Simulation summary

crystal  space group  theory  formation energy per atom [eV atom⁻¹]
WTiMo₂Te₈  Pmm2, orthorhombic  rVV10  -0.2